Zn<sub>2</sub>PCl (#122) by GGA-PBEsol → E<sub>form</sub> -0.51 eV per atom
Ta<sub>3</sub>VFe<sub>4</sub>P<sub>4</sub> (#6) by GGA-PBEsol → E<sub>form</sub> -0.95 eV per atom
CeNi2As2 (P4/nmm) by MACE-MPA-0 (machine-learned potential) → E<sub>form</sub> -0.83 eV per atom
BaSeP<sub>2</sub>O<sub>8</sub> (#12) by HSE06 hybrid DFT → E<sub>form</sub> -2.09 eV per atom
Ag4Ta3NbO12 (Im-3m) by r2SCAN+rVV10 → E<sub>form</sub> -2.21 eV per atom
Ti5VPb2O (Cm) by SCAN (remark: doubtful: it includes the strain energy of another functional's geometry) → E<sub>form</sub> -0.75 eV per atom
Hf3Nb2Mo3C4 (P3m1) by PET-OMAD-S (machine-learned potential) → E<sub>form</sub> -0.24 eV per atom
La6SbBi2As3 (C2) by r2SCAN meta-GGA (remark: doubtful: it includes the strain energy of another functional's geometry) → E<sub>form</sub> -1.58 eV per atom
LaBiIn<sub>2</sub>O<sub>6</sub> (#31) by WC (remark: doubtful: it includes the strain energy of another functional's geometry) → E<sub>form</sub> -2.00 eV per atom
Cu<sub>2</sub>Al (#164) by PBEsol+D3(BJ) (remark: doubtful: it includes the strain energy of another functional's geometry) → E<sub>form</sub> -0.20 eV per atom [expt.: Cu2Al (γ): formation enthalpy -68.9 kJ/mol]
SrSnS<sub>2</sub> (#11) by vdW-DF-cx (remark: doubtful: it includes the strain energy of another functional's geometry) → E<sub>form</sub> -1.44 eV per atom
ZrAuAl<sub>2</sub> (#63) by r2SCAN meta-GGA → E<sub>form</sub> -0.59 eV per atom
Rh<sub>2</sub>NiAl<sub>4</sub> (#166) by GGA-PBEsol → E<sub>form</sub> -0.81 eV per atom
In12C2PN3 (P1) by r2SCAN meta-GGA → E<sub>form</sub> 0.33 eV per atom
Ta5Ru6Pt (Immm) by GGA-PBEsol → E<sub>form</sub> -0.36 eV per atom
Y<sub>5</sub>Sc<sub>3</sub>P<sub>8</sub> (#166) by HSE06 hybrid DFT → E<sub>form</sub> -1.77 eV per atom
WTiSi<sub>2</sub>C<sub>4</sub> (#156) by PET-MAD-S 1.6 (machine-learned potential) → E<sub>form</sub> -0.05 eV per atom
NiPd<sub>3</sub>Ge<sub>4</sub> (#9) by r2SCAN meta-GGA → E<sub>form</sub> -0.36 eV per atom
BaIr<sub>2</sub> (#212) by DFT-LDA (remark: doubtful: it includes the strain energy of another functional's geometry) → E<sub>form</sub> -0.09 eV per atom
Cs<sub>3</sub>KAg<sub>2</sub>As<sub>2</sub> (#6) by MACE-MPA-0 (machine-learned potential) → E<sub>form</sub> -0.36 eV per atom
V<sub>2</sub>SnPtS<sub>7</sub>Te (#8) by GGA-PBEsol → E<sub>form</sub> -0.55 eV per atom
HfS2Cl2 (C2/m) by MS2 (remark: doubtful: it includes the strain energy of another functional's geometry) → E<sub>form</sub> -1.46 eV per atom
Ta4Se9S3 (Pm) by DFT-LDA (remark: doubtful: it includes the strain energy of another functional's geometry) → E<sub>form</sub> -0.78 eV per atom
Cs2Zn2STe2 (C2/m) by HSE06 hybrid DFT → E<sub>form</sub> -0.97 eV per atom
Li<sub>2</sub>BaGeO<sub>4</sub> (#121) by GGA-PBEsol → E<sub>form</sub> -2.25 eV per atom
U2SbN2 (I4/mmm) by DFT-LDA → E<sub>form</sub> -1.27 eV per atom
Ca<sub>6</sub>TiO<sub>8</sub> (#225) by SevenNet-l3i5 (machine-learned potential) → E<sub>form</sub> -3.01 eV per atom
Mg<sub>2</sub>Pd<sub>3</sub>Sb (#164) by r2SCAN meta-GGA → E<sub>form</sub> -0.65 eV per atom
BaMn2Bi2 (P21/m) by SevenNet-l3i5 (machine-learned potential) (remark: not the ground state; doubtful: it relaxed to a cell whose proportions differ from the given one's by over 8%) → E<sub>form</sub> -0.14 eV per atom
LaO<sub>2</sub> (#2) by vdW-DF2 (remark: doubtful: it includes the strain energy of another functional's geometry) → E<sub>form</sub> -3.15 eV per atom
Ba<sub>2</sub>SiGe<sub>3</sub> (#44) by GGA-PBEsol → E<sub>form</sub> -0.48 eV per atom
Cu<sub>4</sub>GaGe (#74) by r2SCAN+D3(BJ) (remark: doubtful: it includes the strain energy of another functional's geometry) → E<sub>form</sub> 0.00 eV per atom